We ran GGA-PBE on In4Ga3As7 (R3m) (R3m order with 29% unlike pairs) and found that its lattice parameter along the a axis is 4.246 angstrom, its lattice parameter c is 72.95 angstrom, its ρ_calc is 5.216 g cm⁻³ and its average distance from each atom to its closest neighbor is 2.564 angstrom. We ran DFT-LDA on Cu1 Nb1 O3 (R3̄c, rhombohedral) and found that its lattice parameter along the a axis is 5.104 angstrom, its lattice parameter c is 14.18 angstrom, its ρ_calc is 6.368 g cm⁻³, its average distance from each atom to its closest neighbor is 1.938 angstrom, its minimum first-shell distance around O is 1.925 angstrom and its distance from O to its farthest first-shell neighbor is 1.990 angstrom. When MnFe2Ni3 (P4/mmm) is calculated with GGA-PBE, the lattice parameter along the a axis is 2.519 angstrom, the lattice parameter c is 10.74 angstrom, the ρ_calc is 8.346 g cm⁻³ and the average distance from each atom to its closest neighbor is 2.519 angstrom. We ran r2SCAN+D3(BJ) on Re1 S4 W1 (Cm, monoclinic) (-1.5% biaxial strain in the (100) plane) and found that its lattice parameter along the a axis is 12.57 angstrom, its cell length b is 3.115 angstrom, its lattice parameter c is 5.418 angstrom, its ρ_calc is 7.883 g cm⁻³, its average distance from each atom to its closest neighbor is 2.382 angstrom and its minimum first-shell distance around W is 2.394 angstrom. We ran GGA-PBEsol on Fe5 Si3 (P6₃/mcm, hexagonal) (-2.4% biaxial strain in the (0001) plane) and found that its lattice parameter along the a axis is 6.458 angstrom, its lattice parameter c is 4.695 angstrom, its ρ_calc is 7.119 g cm⁻³, its average distance from each atom to its closest neighbor is 2.253 angstrom, its minimum first-shell distance around Si is 2.238 angstrom and its distance from Si to its farthest first-shell neighbor is 2.692 angstrom. As measured, Fe5 Si3 (hexagonal P6_3/mcm, P63/mcm) has a = 6.76, c = 4.736 Å (298 K, zero-pressure value of quadratic fit, high-pressure X-ray diffraction). As measured, unstrained Fe5 Si3 (hexagonal, P63/mcm) has a density of 6.55 g/cm³. When C1 N1 Ti1 W1 (P3̄m1, trigonal) is calculated with GGA-PBEsol, the lattice parameter along the a axis is 2.912 angstrom, the lattice parameter c is 11.02 angstrom, the ρ_calc is 10.58 g cm⁻³, the average distance from each atom to its closest neighbor is 2.153 angstrom, the minimum first-shell distance around W is 2.155 angstrom and the distance from W to its farthest first-shell neighbor is 2.220 angstrom. When Hf1 N4 Nb2 Ti1 (P2/m, monoclinic) (-0.5% uniaxial strain along [001]) is calculated with GGA-PBEsol, the lattice parameter along the a axis is 5.344 angstrom, the cell length b is 3.083 angstrom, the lattice parameter c is 5.356 angstrom, the ρ_calc is 9.336 g cm⁻³, the average distance from each atom to its closest neighbor is 2.159 angstrom and the minimum first-shell distance around Ti is 2.133 angstrom. When α-Sn (Fd-3m) is calculated with r²SCAN, the lattice parameter along the a axis is 6.568 angstrom, the ρ_calc is 5.565 g cm⁻³, the average distance from each atom to its closest neighbor is 2.844 angstrom, the minimum first-shell distance around Sn is 2.844 angstrom and the distance from Sn to its farthest first-shell neighbor is 2.844 angstrom. Experiment gives it a = 6.49 Å (α (grey, cubic)) and a density of 5.77 g/cm³ (α (gray tin, diamond cubic)). When GaAl7P8 (Pm) is calculated with r²SCAN, the lattice parameter along the a axis is 6.352 angstrom, the cell length b is 7.731 angstrom, the lattice parameter c is 6.690 angstrom, the ρ_calc is 2.560 g cm⁻³, the average distance from each atom to its closest neighbor is 2.368 angstrom and the β angle of the conventional unit cell is 90.00 °. We ran GGA-PBEsol on 27R-silicon carbide (+3% uniaxial strain along [0001]) and found that its lattice parameter along the a axis is 3.071 angstrom, its lattice parameter c is 70.04 angstrom, its ρ_calc is 3.143 g cm⁻³, its average distance from each atom to its closest neighbor is 1.892 angstrom, its minimum first-shell distance around C is 1.891 angstrom and its distance from C to its farthest first-shell neighbor is 1.938 angstrom. In the lab, unstrained SiC (27R, R3m) shows a = 3.073, c = 67.86 Å and a density of 3.21 g/cm³. When As3 Mo1 Ta1 (C2/m, monoclinic) (-0.5% uniaxial strain along [100]) is calculated with GGA-PBE, the lattice parameter along the a axis is 13.43 angstrom, the cell length b is 3.349 angstrom, the lattice parameter c is 9.752 angstrom, the ρ_calc is 9.111 g cm⁻³, the average distance from each atom to its closest neighbor is 2.561 angstrom and the minimum first-shell distance around Mo is 2.532 angstrom. When ordered W₀.₇₅Mo₀.₂₅Se₂ (Imm2, orthorhombic) (-1.5% biaxial strain in the (010) plane) is calculated with PBE+D3(BJ), the lattice parameter along the a axis is 3.231 angstrom, the cell length b is 25.70 angstrom, the lattice parameter c is 5.597 angstrom, the ρ_calc is 9.142 g cm⁻³, the average distance from each atom to its closest neighbor is 2.525 angstrom and the minimum first-shell distance around Se is 2.521 angstrom.